compound  space group  system  functional  remark  result  measured
CuNi3Sn2  P6/mmm  -  DFT (r2SCAN)  -  DOS near EF (about ±0.2 eV) 0.482 states/eV per atom; orientationally averaged unscreened plasma frequency 4.626 eV; unscreened plasma energy in the basal plane 3.189 eV; intraband plasma energy for polarisation parallel to the c axis 6.622 eV; direction-averaged ρλ 15.67 10⁻¹⁶ Ω m²; (ρλ)_ab 27.15 10⁻¹⁶ Ω m²  -
AgAlO4Zn2  I-42m  -  DFT (r2SCAN)  -  mean atomic volume 12.2 Å³ per atom  -
MgPb2S3  P3m1  -  DFT-PBEsol  -  formation energy -0.68 eV per atom  -
Nb2Pd  I4/mcm  -  HISS  -  theoretical E_gap 0.00 eV  -
LiGaTe2  I4/mcm  -  DFT-PBEsol  -  min. optical phonon freq. at Γ (imag. as negative) -81.96 cm^-1  -
Mg2Ti3  R-3m  -  r2SCAN+D3(BJ)  -  mean atomic volume 18.4 Å³ per atom  -
B7AlN4P4  P3m1  -  DFT (r2SCAN)  -  formation energy -0.46 eV per atom  -
B3InP2Sb2  P-4m2  -  DFT-PBEsol  -  mean atomic volume 17.7 Å³ per atom  -
CuMoTaV  F-43m  -  DFT (r2SCAN)  -  mean atomic volume 14.9 Å³ per atom  -
GaSc3Zn2  P-3m1  +0.8% biaxial strain in the (0001) plane  v2-sregTM  -  theoretical E_gap 0.00 eV  -
Rb2SBr6  Fm-3m  -  DFT-PBEsol  without LO-TO splitting  highest optical phonon frequency at Γ 312 cm^-1  -
Pb6S2SeTe3  Amm2  -  DFT (r2SCAN)  -  formation energy -0.55 eV per atom  -
Cl4CsGeRb  I4mm  -  DFT (r2SCAN)  -  mean atomic volume 33.0 Å³ per atom  -
AgIr2Sn2  P-3m1  -  hybrid DFT (HSE06)  without LO-TO splitting  highest optical phonon frequency at Γ 189 cm^-1  -
Mg4S3Se2Sn  Imm2  -  PET-OMAD-S (machine-learned potential)  -  K0 65 GPa  -
Ca3SeC3  Cmmm  -  rSCAN  -  electron effective mass m* 0.41 m₀  -
CoNbNiSi2  F222  -  AM05  -  DOS near EF (about ±0.4 eV) 0.648 states/eV per atom; spin polarisation in the vicinity of the Fermi level 0.77 %; largest single-site spin moment (m_max) 0.095 μB  -
CrCu2O4Sc  C2/m  -  AM05  -  magnetic moment per atom 0.00 μ_B/atom  -
CaGa2Ni  Cmcm  on the lattice of CaZnGa2  DFT-PBEsol  -  total EPC strength λ 0.572; mean free path le of conduction electrons at room temperature 4.742 nm  -
Al2Cu2GaNiTi3  Amm2  -  DFT-PBEsol  -  formation energy -0.42 eV per atom  -
AlMn  P4/mmm  at 10 GPa  HISS  doubtful  min. optical phonon freq. at Γ (imag. as negative) 322.1 cm^-1  -
NiAs-type STi  -  -  mBEEF  -  theoretical E_gap 0.00 eV  -
NbRh2  Fd-3m  -  SG4  -  theoretical E_gap 0.00 eV  -
β-Ga2O3  C2/m  +2.4% biaxial strain in the (100) plane  DFT (r2SCAN)  -  static dielectric constant ε0 11.8  unstrained Ga2O3 (C2/m): static permittivity 10.2
OSSi  I212121  -  DFT-PBEsol  -  highest zone-center phonon frequency of the computed cell 948.1 cm^-1  -
HfMgO3  R-3  -  SevenNet-0 (machine-learned potential)  without LO-TO splitting  highest optical phonon frequency at Γ 626 cm^-1  -
CaRh3SiGe  P-6m2  -  DFT (r2SCAN)  -  mean atomic volume 16.6 Å³ per atom  -
Ga3AlN4  I-42m  -  mBJ  -  theoretical E_gap 3.43 eV  Al0.25Ga0.75N (alloy): optical gap 4.2 eV (film, nanostructure, 10 K, approximate absorption edge, waveguide layer in GaN quantum dot heterostructure, photoluminescence excitation)
GaI3Na2  Immm  -  DFT (LDA)  -  electron effective mass m* 0.30 m₀  -
PtRu  Pmma  -  BEEF-vdW  -  DOS near EF (about ±0.2 eV) 1.712 states/eV per atom; average Fermi velocity 2.813 10⁵ m/s  -
NaLaVO4  P4/nmm  -0.75% uniaxial strain along [001]  SevenNet-0 (machine-learned potential)  not the ground state; without LO-TO splitting  highest optical phonon frequency at Γ 877 cm^-1  -
Al3NP2  P-4m2  +1.5% uniaxial strain along [001]  hybrid DFT (HSE06)  -  theoretical E_gap 1.06 eV  -